According to HSE, a (10-10)-oriented IrAlF6 surface (space group R-3) (7.1-Å-thick slab) has a mean distance to the nearest neighbour of 1.791 Å, a distance between the film's outermost nuclei of 8.351 Å and a shortest distance between two atoms of 1.619 Å. At the HSE level, a (010)-oriented double perovskite calcium magnesium tungstate surface (5.6-Å-thick slab) shows a mean distance to the nearest neighbour of 1.913 Å, a distance between the film's outermost nuclei of 5.051 Å and a shortest distance between two atoms of 1.795 Å. At the r²SCAN level, a (010)-oriented LaNi2Al5 surface (space group Immm) (17.5-Å-thick slab) shows a mean distance to the nearest neighbour of 2.466 Å, a distance between the film's outermost nuclei of 16.51 Å and a shortest distance between two atoms of 2.267 Å. At the r²SCAN level, a (100)-oriented HfAg3 surface (space group P4/nmm) (6.4-Å-thick slab) shows a mean distance to the nearest neighbour of 2.839 Å, a distance between the film's outermost nuclei of 5.297 Å and a shortest distance between two atoms of 2.779 Å. At the HSE level, a (010)-oriented strontium zinc oxide surface (space group Pnma) (6.6-Å-thick slab) shows a mean distance to the nearest neighbour of 2.050 Å, a distance between the film's outermost nuclei of 7.681 Å and a shortest distance between two atoms of 1.862 Å. At the r²SCAN level, a (100)-oriented CrIr surface (space group Cmmm) (8.6-Å-thick slab) (remark: doubtful) shows a mean distance to the nearest neighbour of 2.539 Å, a distance between the film's outermost nuclei of 8.487 Å and a shortest distance between two atoms of 2.503 Å. According to r²SCAN, a (111)-oriented AuCu3-type YbSn3 surface (5.3-Å-thick slab) has a mean distance to the nearest neighbour of 3.226 Å, a distance between the film's outermost nuclei of 2.941 Å and a shortest distance between two atoms of 3.196 Å. At the r²SCAN level, a (311)-oriented beta-magnesium silicide surface (17.2-Å-thick slab) shows a mean distance to the nearest neighbour of 2.640 Å, a distance between the film's outermost nuclei of 15.73 Å and a shortest distance between two atoms of 2.460 Å.